Calculated properties

[GW (G₀W₀@LDA)] cubic BaTiO3 [Pm-3m], +1.5% biaxial strain in the (001) plane, other dimensions held: computed minimum direct band gap = 3.171 eV [experiment: unstrained BaTiO3 (Pm-3m): band gap 3.41 eV (thermal gap from high-temperature equilibrium conductivity (above 600 C), conductivity minimum vs PO2)]
[HSEsol] AlSc3O6 [R3]: computed minimum direct band gap = 6.275 eV
[RPBE] MoTe2 (molybdenum ditelluride), ultrathin sheet: computed minimum direct band gap = 1.020 eV
[HSE06+D3(BJ)] GeSi2C3 [P3m1]: computed minimum direct band gap = 4.091 eV